Calculated properties

When Se substituting for Cl (3-fold site) in CsBeCl3 (space group C2/m) (1 in 18) is calculated with r2SCAN, the substitution energy is 2.8 eV. We ran PBEsol on a (100) film of Cs3Rb2I5 (about 8 Å thick ({211} on the underlying cubic axes), with Na for the outermost Cs) and found that its calculated energy gap is 3.7 eV. We ran HSE06 on B2MnO6Ti (space group R-3, no. 148) and found that its calculated largest spacing between adjacent energy levels near the Fermi level is 3.392 eV, its calculated ε(lowest unoccupied) − ε(highest occupied) is 3.392 eV and its highest spin magnetic moment among all atomic sites is 4.506 Bohr magnetons. When the (010) surface of Ag2TeS2Se (space group Cmc21) (12.6 Å film) is calculated with r2SCAN, the VBM depth below vacuum is 5.6 eV. When a neutral missing chromium atom in AlCr (space group P4/nmm, no. 129) (simulation box of 32 atoms) is calculated with r2SCAN (remark: doubtful), the spin polarization ratio near the Fermi energy is -4.25 %, the total magnetization of the cell is 2.479 Bohr magnetons and the highest spin magnetic moment among all atomic sites is 2.304 Bohr magnetons. When a calcium-for-scandium substitution in discandium carbide (space group P-3m1, no. 164) (on 1 of 18 sublattice sites) is calculated with TM, the substitution energy is 1.4 eV. When ordered Mg0.5Zn0.5S (space group Pnma, no. 62) is calculated with HISS, the calculated energy gap is 4.2 eV. We ran optB88-vdW on a neutral Se-on-S antisite (next to 2 Hf and 1 Ti) in HfTiS2Se2 (space group Pm) (24-atom cell) and found that its electronic DOS in a window of about ±0.4 eV centered on the Fermi energy is 0.201 states/eV per atom. We ran r2SCAN on an arsenic-for-phosphorus substitution in Ba4GeP (space group P4/mmm, no. 123) (on 1 of 4 sublattice sites) and found that its substitution energy is -0.3 eV. We ran r2SCAN on a manganese-for-copper substitution (next to 8 Al, 5 Cu and 1 Ni) in Al5CoCu2Ni2 (space group P4mm, no. 99) (on 1 of 8 sublattice sites) and found that its electronic DOS in a window of about ±0.4 eV centered on the Fermi energy is 0.336 states/eV per atom, its spin polarization ratio near the Fermi energy is -7.02 % and its highest spin magnetic moment among all atomic sites is 2.365 Bohr magnetons. When a calcium-for-vanadium substitution in zinc orthovanadate (space group Cmce, no. 64) (on 1 of 4 sublattice sites) is calculated with HSE06, the calculated ε(lowest unoccupied) − ε(highest occupied) is 0.752 eV. We ran WC on neutral hydrogen in an interstitial position in Al5As3Se3 (space group Pm, no. 6) (33-atom supercell, referenced to the pure elements) (remark: doubtful: it includes the strain energy of another functional's geometry) and found that its energy of formation is 1.0 eV. We ran HSE06 on Br2HK (space group P6_3/mmc, no. 194) and found that its calculated lowest direct band-gap energy E_dir is 5.605 eV. We ran rev-vdW-DF2 on the (001) face of C3Hf2Ta2 (space group C2/m, no. 12) (slab thickness = 15.9 Å) (remark: doubtful: it includes the strain energy of another functional's geometry) and found that its specific surface energy is 2.8 J/m2. We ran optPBE-vdW on the (100) face of Hg3STe2 (space group Imm2, no. 44) (slab thickness = 4.5 Å) and found that its electron affinity (EA) is 4.3 eV. We ran HSE06 on Rb3ClBr2 (space group P-3m1) and found that its a is 4.854 Å, its length of lattice vector c is 11.91 Å, its crystallographic density Dx is 3.086 g/cc, its avg. NN distance rNN is 3.418 Å and its average nearest-neighbor distance around Rb (CN = 6) is 3.435 Å.